IrAsTe in P2_13 by TASK → theoretical lowest direct bandgap 1.853 eV
Fe2CoGe in F-43m by PET-OMat-S (machine-learned potential) (remark: without LO-TO splitting) → highest-frequency Γ mode without LO–TO splitting 255 cm-1